Relaxed structures from a DFT study of an ordered monolayer of the carboxylic acid C7HF5O2 (R-COOH → RCOO* + H*, R = pentafluorophenyl, H* on a surface anion) on bare rutile TiO2(110)

They can include metastable forms, forms that only their symmetry keeps from distorting, and reference structures, such as a clean host or a free molecule. Many lattices were held, and may come from another functional. Learned potentials proposed many of the starting structures, and made any amorphous part.

A slab (14 C, 10 F, 8 H, 43 O and 18 Ti atoms), relaxed in rev-vdW-DF2 with the first 27 atoms held:
93
Lattice="-8.5913 1.7433 0 1.4492 -6.9734 0 0 0 36" pbc="T T F"
H -6.449 -4.726 1
H -4.068 -2.983 1
H -1.687 -1.239 1
H -3.322 -5.462 1.433
H -0.941 -3.719 1.433
O -4.658 -3.648 1.391
O -2.277 -1.905 1.391
H -7.152 -0.232 1.433
O -8.488 1.582 1.391
O -0.466 -4.358 2.001
O -6.676 -0.872 2.001
O -4.296 0.872 2.001
O -5.202 -5.382 3.27
Ti -1.656 -5.23 3.27
O -2.821 -3.639 3.27
Ti -4.761 -3.487 3.27
Ti 0.725 -3.487 3.27
O -6.701 -3.335 3.27
O -0.441 -1.895 3.27
Ti -2.381 -1.743 3.27
O -4.321 -1.591 3.27
Ti -5.486 0 3.27
Ti 0 0 3.27
O -1.94 0.152 3.27
O -0.466 -4.358 4.538
O -6.676 -0.872 4.538
O -4.296 0.872 4.538
O -7.129 -5.228 5.318
O -4.748 -3.489 5.314
O -2.369 -1.739 5.314
Ti -5.944 -4.344 6.544
O -2.395 -4.207 6.54
O -0.014 -2.46 6.533
Ti -1.174 -0.88 6.545
O -6.228 1.02 6.543
O -0.893 -6.253 6.567
Ti -0.46 -4.362 6.606
O -7.105 -2.771 6.555
Ti -3.553 -2.619 6.554
O -4.728 -1.028 6.558
Ti -6.666 -0.858 6.576
Ti -4.286 0.869 6.605
O -4.739 -3.504 7.868
O -2.357 -1.754 7.868
O -8.572 1.733 7.893
O -2.862 -6.079 8.533
O -0.463 -4.31 8.538
O -6.701 -0.847 8.532
Ti 1.439 -6.937 9.81
O -2.8 -3.634 9.811
Ti -4.761 -3.481 9.8
Ti -7.856 -1.699 9.769
Ti -2.381 -1.72 9.801
O -4.336 -1.574 9.774
O -1.956 0.154 9.842
Ti -1.733 -5.236 9.912
O -6.681 -3.295 9.85
Ti -5.437 0.021 9.938
O -5.226 -5.351 9.954
O -0.453 -1.874 9.966
O -2.844 -6.096 11.079
O -0.408 -4.406 11.149
O -6.695 -0.852 11.11
H 0.067 -5.049 11.732
O -2.675 -1.912 11.835
O 1.252 -6.685 11.88
O -4.519 -3.239 11.852
H -7.107 -0.269 11.919
C -3.627 -2.529 12.42
C -8.343 1.461 12.942
O -7.588 0.462 13.001
F -0.969 -6.253 13.479
F -6.053 -1.923 13.818
C -3.707 -2.356 13.903
F -1.377 -2.801 14.169
C 1.26 -6.666 14.254
C -0.044 -6.2 14.465
C -4.912 -2.009 14.527
C -2.562 -2.438 14.703
F -5.161 -5.239 15.218
C -6.451 -4.861 15.344
C -0.467 -5.715 15.701
F -1.747 -5.322 15.878
C -4.967 -1.704 15.885
C -2.604 -2.172 16.068
F -6.132 -1.335 16.456
C -6.848 -4.357 16.58
C -3.81 -1.79 16.659
C 0.433 -5.657 16.762
F -1.487 -2.27 16.818
F -5.965 -4.271 17.596
F 0.043 -5.176 17.953
F -3.854 -1.51 17.971

A slab (14 C, 10 F, 8 H, 43 O and 18 Ti atoms), relaxed in rev-vdW-DF2 with the first 27 atoms held:
93
Lattice="7.142 5.2301 0 -3.8299 5.23 0 0 0 36" pbc="T T F"
H -3.136 5.734 1
H -0.756 7.477 1
H 1.625 9.221 1
H -0.01 4.998 1.433
H 2.371 6.741 1.433
O -1.346 6.812 1.391
H 4.751 8.485 1.433
O 1.035 8.555 1.391
O 3.415 10.299 1.391
O -1.915 2.615 2.001
O 0.466 4.358 2.001
O 2.846 6.102 2.001
Ti 0 0 3.27
Ti 2.381 1.743 3.27
O 0.441 1.895 3.27
Ti -0.725 3.487 3.27
Ti 4.761 3.487 3.27
O 2.821 3.639 3.27
O -1.89 5.078 3.27
Ti 1.656 5.23 3.27
O 5.202 5.382 3.27
O 0.491 6.821 3.27
Ti 4.037 6.973 3.27
O 2.871 8.565 3.27
O -1.915 2.615 4.538
O 0.466 4.358 4.538
O 2.846 6.102 4.538
O -3.811 5.226 5.319
O -1.437 6.963 5.309
O 0.953 8.711 5.307
O 0.039 2.455 6.549
O 4.801 5.944 6.545
Ti -0.249 7.836 6.511
O 3.305 7.995 6.548
Ti -1.897 2.606 6.579
O 2.418 4.201 6.555
Ti 0.474 4.349 6.614
O -1.463 4.499 6.552
Ti -2.636 6.082 6.573
Ti 2.853 6.096 6.587
O 0.918 6.247 6.554
Ti 2.145 9.585 6.564
O -3.811 5.217 7.899
O -1.432 6.96 7.858
O 0.948 8.72 7.857
O -1.888 2.605 8.543
O 0.449 4.343 8.543
O 2.86 6.128 8.527
Ti 4.065 6.994 9.733
Ti 4.746 3.485 9.766
O 2.818 3.646 9.761
O 0.525 6.825 9.789
Ti -1.433 6.951 9.773
O 0.464 1.887 9.904
O -1.877 5.084 9.913
Ti 1.605 5.189 9.871
O 5.203 5.375 9.882
O 2.855 8.558 9.905
Ti 3.309 10.455 9.886
Ti -0.666 3.498 9.999
O 0.507 4.368 11.093
O 2.865 6.106 11.11
O 5.196 7.835 11.111
O -1.176 7.16 11.807
O 4.393 3.394 11.897
O 7.11 5.23 11.886
H 3.191 5.717 11.945
H 4.746 8.269 12.001
C 3.454 2.71 12.419
C 3.484 9.838 12.986
O 4.153 8.78 13.126
F -0.069 2.223 13.467
F 3.143 5.24 13.805
C 3.171 2.842 13.889
C 6.696 5.207 14.212
F -0.656 5.705 14.16
C -0.563 1.366 14.383
C 2.938 4.081 14.488
C -0.887 6.933 14.67
F 2.431 8.277 15.159
C 2.39 9.623 15.251
C -1.128 1.92 15.53
F -1.18 3.254 15.692
C 2.443 4.198 15.784
C -1.35 7.022 15.98
F 2.199 5.411 16.318
C 5.637 4.931 16.396
C 2.213 3.045 16.533
C 5.534 6.314 16.537
F -1.555 5.912 16.714
F 5.158 4.12 17.363
F 4.983 6.84 17.642
F 1.75 3.14 17.789

A slab (14 C, 10 F, 8 H, 43 O and 18 Ti atoms), relaxed in rev-vdW-DF2 with the first 27 atoms held:
93
Lattice="-8.5913 1.7433 0 1.4492 -6.9734 0 0 0 36" pbc="T T F"
H -6.449 -4.726 1
H -4.068 -2.983 1
H -1.687 -1.239 1
H -3.322 -5.462 1.433
H -0.941 -3.719 1.433
O -4.658 -3.648 1.391
O -2.277 -1.905 1.391
H -7.152 -0.232 1.433
O -8.488 1.582 1.391
O -0.466 -4.358 2.001
O -6.676 -0.872 2.001
O -4.296 0.872 2.001
O -5.202 -5.382 3.27
Ti -1.656 -5.23 3.27
O -2.821 -3.639 3.27
Ti -4.761 -3.487 3.27
Ti 0.725 -3.487 3.27
O -6.701 -3.335 3.27
O -0.441 -1.895 3.27
Ti -2.381 -1.743 3.27
O -4.321 -1.591 3.27
Ti -5.486 0 3.27
Ti 0 0 3.27
O -1.94 0.152 3.27
O -0.466 -4.358 4.538
O -6.676 -0.872 4.538
O -4.296 0.872 4.538
O -4.721 -3.483 5.319
O -2.383 -1.761 5.318
O -8.57 1.734 5.305
Ti -5.9 -4.34 6.474
O -7.101 -2.779 6.547
O -0.015 -2.467 6.549
Ti -1.206 -0.9 6.472
O -0.884 -6.262 6.551
O -2.391 -4.206 6.582
O -4.721 -1.038 6.572
Ti -6.673 -0.877 6.583
O -6.228 1.019 6.553
Ti -2.831 -6.101 6.656
Ti -0.452 -4.369 6.652
Ti -3.558 -2.613 6.65
O -7.125 -5.233 7.852
O -4.772 -3.505 7.883
O -2.332 -1.743 7.877
O -2.824 -6.098 8.547
O -6.703 -0.872 8.528
O -0.436 -4.378 8.573
Ti -7.119 -5.233 9.638
O -2.82 -3.653 9.831
Ti -4.731 -3.507 9.847
Ti -2.343 -1.74 9.841
O -4.294 -1.586 9.75
Ti -5.494 -0.077 9.782
O -5.206 -5.368 9.952
Ti -1.586 -5.194 9.976
O -6.692 -3.376 9.989
O -0.419 -1.861 9.972
Ti -7.851 -1.771 10.016
O -1.901 0.142 9.952
O -0.492 -4.328 11.126
O -6.604 -0.871 11.07
O -4.32 0.851 11.153
O -2.653 -1.893 11.83
O -4.544 -3.141 11.893
H -3.265 -5.899 12.046
H -7.17 0.059 12.099
C -3.647 -2.417 12.437
O -7.715 0.694 12.706
F 0.341 -6.459 13.098
O -4.256 -5.598 13.514
C -6.943 1.384 13.528
F -6.102 -1.694 13.757
C -3.745 -2.074 13.885
F -1.403 -2.419 14.216
C 0.946 -6.2 14.272
C -6.304 -4.814 14.516
C -4.951 -1.653 14.458
C -2.595 -2.011 14.688
F -1.113 -5.232 14.963
C 0.175 -5.538 15.223
C -5.771 -4.447 15.763
C -5.01 -1.139 15.751
C -2.645 -1.544 15.997
F -4.491 -4.725 16.085
F -6.186 -0.711 16.255
C 0.731 -5.205 16.456
C -3.855 -1.09 16.527
C -6.533 -3.789 16.725
F -1.529 -1.517 16.756
F -0.007 -4.564 17.375
F -3.903 -0.616 17.781
F -5.983 -3.444 17.907

A slab (7 C, 5 F, 5 H, 28 O and 12 Ti atoms), relaxed in rev-vdW-DF2 with the first 18 atoms held:
57
Lattice="-6.2106 3.4867 0 -4.7614 -3.4867 0 0 0 36" pbc="T T F"
H -10.278 0.504 1
H -7.898 2.247 1
H -7.152 -0.232 1.433
H -4.771 1.511 1.433
O -8.488 1.582 1.391
O -6.107 3.325 1.391
O -6.676 -0.872 2.001
O -4.296 0.872 2.001
Ti -2.381 -1.743 3.27
O -4.321 -1.591 3.27
O -9.032 -0.152 3.27
Ti -5.486 0 3.27
Ti 0 0 3.27
O -1.94 0.152 3.27
O -6.651 1.591 3.27
Ti -3.105 1.743 3.27
O -6.676 -0.872 4.538
O -4.296 0.872 4.538
O -8.568 1.736 5.316
O -6.195 3.478 5.316
Ti -9.76 0.868 6.536
Ti -4.278 0.865 6.544
O -4.717 -1.031 6.558
O -8.606 -0.732 6.558
O -2.341 0.707 6.561
O -6.215 1.022 6.563
Ti -7.379 2.609 6.553
Ti -6.662 -0.877 6.687
O -10.946 -0.007 7.876
O -8.579 1.727 7.875
O -4.279 0.868 8.546
O -6.671 -0.861 8.562
Ti -4.777 -3.462 9.79
O -1.931 0.16 9.786
O -6.636 1.572 9.822
Ti -8.567 1.707 9.795
O -4.304 -1.614 9.924
O -9.023 -0.146 9.942
Ti -5.427 0.058 9.885
Ti -3.148 1.69 9.908
O -4.271 0.849 11.079
O -6.645 -0.886 11.185
O -2.134 -1.523 11.848
O -0.321 -0.152 11.862
H -6.248 -1.312 11.969
C -1.258 -0.807 12.427
F -5.397 -1.896 13.901
C -1.355 -0.7 13.917
F -8.327 0.527 14.154
C -1.028 0.488 14.586
C -8.018 1.717 14.705
C -1.136 0.615 15.967
C -8.131 1.824 16.089
F -5.587 -1.708 16.573
C -1.584 -0.468 16.724
F -8.56 0.774 16.818
F -1.693 -0.358 18.057

A slab (7 C, 5 F, 5 H, 28 O and 12 Ti atoms), relaxed in rev-vdW-DF2 with the first 18 atoms held:
57
Lattice="4.7614 3.4867 0 -3.8299 5.23 0 0 0 36" pbc="T T F"
H -3.136 5.734 1
H -0.756 7.477 1
H -0.01 4.998 1.433
H 2.371 6.741 1.433
O -1.346 6.812 1.391
O 1.035 8.555 1.391
O -1.915 2.615 2.001
O 0.466 4.358 2.001
Ti 0 0 3.27
Ti 2.381 1.743 3.27
O 0.441 1.895 3.27
Ti -0.725 3.487 3.27
O 2.821 3.639 3.27
O -1.89 5.078 3.27
Ti 1.656 5.23 3.27
O 0.491 6.821 3.27
O -1.915 2.615 4.538
O 0.466 4.358 4.538
O -3.812 5.212 5.314
O -1.418 6.968 5.315
O 0.038 2.448 6.536
Ti -1.895 2.604 6.547
Ti -2.612 6.094 6.533
O 2.429 4.199 6.562
O -1.462 4.499 6.56
O 0.926 6.248 6.586
Ti -0.232 7.837 6.553
Ti 0.482 4.342 6.687
O -3.803 5.243 7.876
O -1.446 6.961 7.869
O -1.861 2.612 8.545
O 0.475 4.305 8.561
O 2.832 3.627 9.811
Ti -3.779 5.203 9.793
Ti 1.739 5.241 9.85
O 0.526 6.8 9.757
Ti -1.409 6.972 9.786
Ti -0.752 3.403 9.941
O -1.866 5.079 9.941
O 0.484 1.877 9.965
O 2.831 6.081 11.075
O 0.481 4.382 11.188
O 0.721 8.486 11.839
H 0.065 4.887 11.915
O -1.074 7.095 11.853
C -0.157 7.776 12.424
C -0.103 7.718 13.916
F -0.957 5.473 13.967
F -0.137 1.219 14.099
C -0.536 6.583 14.618
C 4.21 3.564 14.68
C -0.506 6.517 16.007
C 4.244 3.515 16.072
F -0.918 5.403 16.647
C -0.03 7.604 16.739
F -0.063 1.084 16.778
F 0.013 7.547 18.079

A slab (7 C, 5 F, 5 H, 28 O and 12 Ti atoms), relaxed in rev-vdW-DF2 with the first 18 atoms held:
57
Lattice="4.7614 3.4867 0 -3.8299 5.23 0 0 0 36" pbc="T T F"
H -3.136 5.734 1
H -0.756 7.477 1
H -0.01 4.998 1.433
H 2.371 6.741 1.433
O -1.346 6.812 1.391
O 1.035 8.555 1.391
O -1.915 2.615 2.001
O 0.466 4.358 2.001
Ti 0 0 3.27
Ti 2.381 1.743 3.27
O 0.441 1.895 3.27
Ti -0.725 3.487 3.27
O 2.821 3.639 3.27
O -1.89 5.078 3.27
Ti 1.656 5.23 3.27
O 0.491 6.821 3.27
O -1.915 2.615 4.538
O 0.466 4.358 4.538
O -3.806 5.227 5.314
O -1.438 6.959 5.316
Ti -1.9 2.606 6.546
O 2.424 4.199 6.548
O 0.924 6.249 6.549
Ti -0.24 7.838 6.531
O 0.035 2.45 6.573
O -1.466 4.5 6.575
Ti -2.619 6.094 6.556
Ti 0.483 4.356 6.688
O -1.421 6.974 7.872
O 0.937 8.692 7.876
O 2.831 6.078 8.547
O 0.494 4.382 8.562
O 0.444 1.894 9.768
Ti -0.771 3.45 9.849
Ti 4.752 3.486 9.791
O -1.864 5.066 9.807
Ti -1.452 6.954 9.791
O 2.834 3.615 9.945
Ti 1.723 5.284 9.945
O 0.484 6.818 9.962
O -1.866 2.613 11.078
O 0.478 4.321 11.188
O 0.242 0.205 11.835
O 2.04 1.593 11.867
H 0.87 3.851 11.951
C 1.107 0.926 12.425
C 0.991 1.026 13.914
F 1.748 3.304 13.922
F 1.11 7.497 14.127
C 1.328 2.205 14.594
C -3.326 5.19 14.688
C 1.195 2.327 15.974
C -3.459 5.293 16.071
F 1.511 3.484 16.592
C 0.715 1.249 16.717
F 0.848 7.733 16.79
F 0.582 1.355 18.048

A slab (14 C, 10 F, 12 H, 69 O and 30 Ti atoms), relaxed in rev-vdW-DF2 with the first 45 atoms held:
135
Lattice="3.3121 10.4601 0 -8.5913 1.7433 0 0 0 36" pbc="T T F"
H -7.898 2.247 1
H -5.517 3.991 1
H -3.136 5.734 1
H -0.756 7.477 1
H 1.625 9.221 1
H -4.771 1.511 1.433
O -6.107 3.325 1.391
H -2.391 3.255 1.433
H -0.01 4.998 1.433
O -3.727 5.068 1.391
O -1.346 6.812 1.391
H -6.221 8.485 1.433
O 1.035 8.555 1.391
H -3.84 10.228 1.433
O -5.176 12.042 1.391
O -4.296 0.872 2.001
O -1.915 2.615 2.001
O 0.466 4.358 2.001
O -5.745 7.845 2.001
O -3.364 9.588 2.001
Ti 0 0 3.27
O -6.651 1.591 3.27
Ti -3.105 1.743 3.27
O 0.441 1.895 3.27
O -4.271 3.335 3.27
Ti -6.211 3.487 3.27
Ti -0.725 3.487 3.27
O -1.89 5.078 3.27
Ti -3.83 5.23 3.27
Ti 1.656 5.23 3.27
O -5.77 5.382 3.27
O 0.491 6.821 3.27
Ti -1.449 6.973 3.27
O -3.389 7.125 3.27
Ti -4.555 8.717 3.27
Ti 0.931 8.717 3.27
O -1.008 8.869 3.27
O -5.72 10.308 3.27
Ti -2.174 10.46 3.27
O 1.372 10.612 3.27
O -4.296 0.872 4.538
O -1.915 2.615 4.538
O 0.466 4.358 4.538
O -5.745 7.845 4.538
O -3.364 9.588 4.538
O -6.169 3.49 5.311
O -3.82 5.208 5.319
O -1.41 6.962 5.319
O 0.937 8.689 5.312
O -5.257 12.188 5.304
O -2.339 0.703 6.529
O 0.042 2.442 6.532
Ti -7.347 2.629 6.47
Ti -2.617 6.087 6.5
O -3.779 7.689 6.535
Ti 2.109 9.547 6.483
O -5.287 9.738 6.546
O -2.907 11.479 6.541
Ti -1.883 2.595 6.638
O -3.84 2.758 6.588
Ti -4.983 4.359 6.609
O -1.467 4.494 6.575
O -6.166 5.936 6.571
O 0.925 6.246 6.596
Ti -5.73 7.823 6.631
Ti -0.257 7.829 6.607
O -1.406 9.42 6.552
Ti -3.361 9.576 6.587
Ti -0.962 11.325 6.583
Ti 0.477 4.347 6.675
O -8.576 1.743 7.851
O -6.222 3.457 7.875
O -3.81 5.246 7.871
O -1.453 6.967 7.87
O 0.977 8.732 7.877
O -5.678 7.851 8.546
O -3.374 9.613 8.54
O -0.954 11.294 8.535
O -1.853 2.552 8.561
O 0.461 4.296 8.557
Ti -5.242 12.179 9.637
Ti -2.151 10.441 9.702
O -4.244 3.31 9.778
Ti -6.168 3.474 9.814
Ti -3.812 5.24 9.803
O -5.767 5.351 9.798
O 0.514 6.808 9.758
Ti -1.418 6.931 9.797
Ti 0.93 8.726 9.829
O -0.979 8.881 9.791
O -6.65 1.565 9.947
Ti -2.986 1.801 9.936
O -1.883 5.075 9.903
O 0.473 1.828 10.035
Ti -0.662 3.468 10.043
Ti -6.944 6.94 9.958
O -3.348 7.109 9.954
Ti -4.645 8.656 9.969
O -5.673 10.331 9.979
O 1.425 10.581 9.989
O -1.941 2.639 11.129
O 0.496 4.377 11.13
O -5.75 7.814 11.108
O -0.985 11.308 11.131
O -3.276 9.542 11.163
O -4.055 5.031 11.823
O -1.135 7.129 11.84
H -2.814 8.95 11.791
H -4.713 1.265 11.91
O -5.82 3.604 11.893
O 0.756 8.36 11.858
C -4.878 4.274 12.432
C -0.024 7.49 12.368
F -1.361 5.158 13.477
C 0.417 6.784 13.601
F -5.26 1.816 13.879
C -4.659 4.137 13.903
C -0.234 5.614 14.047
F 2.278 8.263 13.966
F -4.012 6.431 14.131
C 1.592 7.155 14.288
C -4.822 2.907 14.554
C -4.156 5.203 14.666
C 0.267 4.851 15.098
C -6.493 8.144 15.343
F -0.378 3.736 15.499
C 1.438 5.241 15.743
C -4.483 2.729 15.892
C -3.817 5.046 16.006
F -5.373 8.528 15.983
F -4.624 1.526 16.481
C -3.975 3.804 16.62
F -3.337 6.086 16.715
F -6.668 6.248 16.76
F -3.641 3.646 17.91

A slab (14 C, 10 F, 12 H, 69 O and 30 Ti atoms), relaxed in rev-vdW-DF2 with the first 45 atoms held:
135
Lattice="-13.3526 -1.7434 0 1.4492 -6.9734 0 0 0 36" pbc="T T F"
H -11.21 -8.213 1
H -8.829 -6.47 1
H -6.449 -4.726 1
H -4.068 -2.983 1
H -1.687 -1.239 1
H -5.703 -7.205 1.433
O -9.419 -7.135 1.391
H -3.322 -5.462 1.433
O -7.039 -5.392 1.391
H -11.913 -3.719 1.433
H -0.941 -3.719 1.433
O -4.658 -3.648 1.391
H -9.533 -1.975 1.433
O -13.249 -1.905 1.391
O -2.277 -1.905 1.391
O -2.846 -6.102 2.001
O -11.438 -4.358 2.001
O -0.466 -4.358 2.001
O -9.057 -2.615 2.001
O -6.676 -0.872 2.001
O -7.583 -7.125 3.27
Ti -9.523 -6.973 3.27
Ti -4.037 -6.973 3.27
O -11.463 -6.822 3.27
O -0.491 -6.821 3.27
O -5.202 -5.382 3.27
Ti -7.142 -5.23 3.27
Ti -1.656 -5.23 3.27
O -9.082 -5.078 3.27
O -2.821 -3.639 3.27
Ti -10.247 -3.487 3.27
Ti -4.761 -3.487 3.27
Ti 0.725 -3.487 3.27
O -6.701 -3.335 3.27
O -11.413 -1.895 3.27
O -0.441 -1.895 3.27
Ti -7.867 -1.743 3.27
Ti -2.381 -1.743 3.27
O -4.321 -1.591 3.27
Ti 0 0 3.27
O -2.846 -6.102 4.538
O -11.438 -4.358 4.538
O -0.466 -4.358 4.538
O -9.057 -2.615 4.538
O -6.676 -0.872 4.538
O -9.5 -6.989 5.302
O -7.102 -5.232 5.309
O -4.749 -3.507 5.322
O -2.345 -1.752 5.321
O 0.006 -0.023 5.309
Ti -10.717 -7.893 6.477
O -7.162 -7.705 6.548
O -11.853 -6.265 6.528
Ti -8.283 -6.074 6.474
O -9.474 -4.523 6.525
Ti -3.551 -2.627 6.509
O -10.991 -2.474 6.548
O -4.724 -1.039 6.548
O -0.881 -6.266 6.558
O -4.778 -5.959 6.584
Ti -11.419 -4.393 6.585
Ti -5.909 -4.36 6.608
Ti -0.454 -4.376 6.638
O -2.386 -4.212 6.576
O -7.113 -2.789 6.565
Ti -9.042 -2.607 6.59
O 0.003 -2.464 6.59
Ti -6.655 -0.884 6.632
Ti -1.186 -0.893 6.602
Ti -2.829 -6.116 6.673
O -11.86 -8.701 7.879
O -9.512 -6.975 7.85
O -7.157 -5.26 7.876
O -4.745 -3.481 7.874
O -2.376 -1.745 7.871
O -0.411 -4.389 8.547
O -9.095 -2.613 8.545
O -6.676 -0.895 8.543
O -2.813 -6.129 8.554
O -11.345 -4.414 8.55
Ti -9.506 -6.987 9.636
Ti -10.231 -3.499 9.747
O -0.443 -6.831 9.84
O -5.195 -5.4 9.789
Ti -7.12 -5.223 9.813
Ti -4.751 -3.486 9.815
O -6.715 -3.348 9.797
O -0.396 -1.924 9.767
Ti -13.339 -1.791 9.813
Ti -2.36 -1.775 9.802
O -2.816 -3.643 9.893
Ti 0.67 -3.599 9.941
Ti -7.77 -1.665 9.94
O -4.285 -1.624 9.93
O -7.608 -7.143 9.97
Ti -3.996 -6.959 9.992
O -11.4 -6.858 10.007
Ti -1.659 -5.273 10.009
O -9.068 -5.12 9.992
O -11.37 -1.892 9.967
O -2.837 -6.112 11.126
O -0.458 -4.351 11.115
O -6.653 -0.884 11.107
O -11.434 -4.338 11.156
O -9.012 -2.681 11.173
O -4.969 -3.741 11.829
H -8.61 -3.299 11.815
O -2.092 -1.616 11.823
O -6.8 -5.069 11.886
H -11.759 -3.793 11.9
O -0.198 -0.362 11.906
C -5.744 -4.57 12.412
C -1.134 -1.046 12.438
F -3.083 -4.226 13.524
C -5.348 -5.022 13.774
F -12.087 -3.334 13.925
C -1.108 -1.268 13.916
F -3.478 -1 14.101
C -4.024 -4.865 14.238
F -7.532 -5.879 14.292
C -6.237 -5.712 14.621
C 0.082 -1.57 14.587
C -2.293 -1.308 14.664
C -3.612 -5.386 15.461
C -5.836 -6.228 15.85
F -2.331 -5.236 15.866
C 0.104 -1.923 15.933
C -2.292 -1.641 16.014
C -4.517 -6.067 16.272
F -12.09 -3.992 16.538
F -6.715 -6.87 16.641
C -1.091 -1.957 16.65
F -3.447 -1.671 16.71
F -4.125 -6.553 17.459
F -1.089 -2.296 17.949

A slab (10 H, 65 O and 30 Ti atoms), relaxed in rev-vdW-DF2 with the first 45 atoms held:
105
Lattice="-13.3526 -1.7434 0 1.4492 -6.9734 0 0 0 36" pbc="T T F"
H -11.21 -8.213 1
H -8.829 -6.469 1
H -6.449 -4.726 1
H -4.068 -2.983 1
H -1.687 -1.239 1
H -5.703 -7.205 1.433
O -9.419 -7.135 1.391
H -3.322 -5.462 1.433
O -7.039 -5.392 1.391
H -11.913 -3.719 1.433
H -0.941 -3.719 1.433
O -4.658 -3.648 1.391
H -9.533 -1.975 1.433
O -13.249 -1.905 1.391
O -2.277 -1.905 1.391
O -2.846 -6.102 2.001
O -11.438 -4.358 2.001
O -0.466 -4.358 2.001
O -9.057 -2.615 2.001
O -6.676 -0.872 2.001
O -7.583 -7.125 3.27
Ti -9.523 -6.973 3.27
Ti -4.037 -6.973 3.27
O -11.463 -6.821 3.27
O -0.491 -6.821 3.27
O -5.202 -5.382 3.27
Ti -7.142 -5.23 3.27
Ti -1.656 -5.23 3.27
O -9.082 -5.078 3.27
O -2.821 -3.639 3.27
Ti -10.247 -3.487 3.27
Ti -4.761 -3.487 3.27
Ti 0.725 -3.487 3.27
O -6.701 -3.335 3.27
O -11.413 -1.895 3.27
O -0.441 -1.895 3.27
Ti -7.867 -1.743 3.27
Ti -2.381 -1.743 3.27
O -4.321 -1.591 3.27
Ti 0 0 3.27
O -2.846 -6.102 4.538
O -11.438 -4.358 4.538
O -0.466 -4.358 4.538
O -9.057 -2.615 4.538
O -6.676 -0.872 4.538
O -9.502 -6.984 5.327
O -7.121 -5.241 5.327
O -4.74 -3.497 5.326
O -13.331 -1.754 5.327
O -2.359 -1.754 5.327
Ti -10.688 -7.858 6.497
Ti -8.308 -6.115 6.498
Ti -5.927 -4.371 6.496
Ti -3.547 -2.626 6.498
Ti -1.167 -0.883 6.497
O -7.165 -7.686 6.595
O -11.852 -6.279 6.581
O -0.88 -6.279 6.58
O -4.784 -5.942 6.595
O -9.471 -4.536 6.58
O -2.404 -4.199 6.595
O -7.09 -2.792 6.579
O -10.994 -2.456 6.595
O -0.022 -2.456 6.596
O -4.709 -1.049 6.58
Ti -2.83 -6.115 6.726
Ti -11.421 -4.375 6.725
Ti -0.449 -4.372 6.725
Ti -9.041 -2.63 6.726
Ti -6.659 -0.889 6.725
O -9.509 -6.977 7.89
O -7.129 -5.234 7.889
O -4.747 -3.491 7.889
O -13.339 -1.747 7.89
O -2.367 -1.747 7.889
O -2.825 -6.119 8.582
O -11.415 -4.377 8.582
O -0.444 -4.377 8.582
O -9.036 -2.633 8.582
O -6.656 -0.889 8.582
Ti -9.504 -6.987 9.697
Ti -7.124 -5.24 9.696
Ti -4.743 -3.498 9.697
Ti -13.334 -1.754 9.697
Ti -2.363 -1.754 9.697
O -7.591 -7.1 10.025
O -11.414 -6.873 10.036
O -0.443 -6.872 10.036
O -5.21 -5.356 10.024
O -9.034 -5.13 10.037
O -2.829 -3.613 10.024
O -6.653 -3.386 10.036
O -11.42 -1.87 10.024
O -0.449 -1.87 10.024
O -4.272 -1.643 10.036
Ti -4.016 -6.984 10.084
Ti -12.607 -5.241 10.084
Ti -1.635 -5.241 10.083
Ti -10.225 -3.5 10.084
Ti -7.846 -1.753 10.083
O -2.829 -6.111 11.162
O -11.419 -4.368 11.163
O -0.447 -4.368 11.163
O -9.038 -2.625 11.162
O -6.658 -0.881 11.162
